Calculated properties

barium phosphide (BaP) (space group P6̄2m)
functional: r²SCAN+rVV10
bulk modulus: 41 GPa